formula	space group	case	method	result
FePtNi2	Pmm2	+0.75% uniaxial strain along [100]	LAK	density of electronic states g(E) within roughly 0.4 eV on either side of the Fermi level 0.527 states/eV per atom; near-E_F spin polarization -52.56 %; largest local spin magnetic moment μ_spin 3.432 μB
tungsten molybdenum nitride WMo2N3	Cmc2_1	at 5 GPa	WC	density of electronic states g(E) within roughly 0.4 eV on either side of the Fermi level 0.461 states/eV per atom